Calculated properties

| compound | space group | system | functional | result |
|---|---|---|---|---|
| KMgVF$_6$ | Imma | - | PBE+U | average volume per atom 16 Å^3/atom |
| CaMnF$_4$ | I4/mcm | +2.4% (001) biaxial strain | PBE | largest local spin magnetic moment μ$_{spin}$ 4.140 Bohr magnetons; E$_{strain}$ 6.100 meV/atom; avg. in-plane stress (+ = tension) 2.914 GPa |
| In$_7$GaZrSe$_7$ | P3m1 | - | r²SCAN | density of electronic states g(E) within roughly 0.4 eV on either side of the Fermi level 0.336 states/eV per atom |
| ScNbSi$_4$ | I4/mmm | - | revTPSS | density of electronic states g(E) within roughly 0.2 eV on either side of the Fermi level 0.526 states/eV per atom |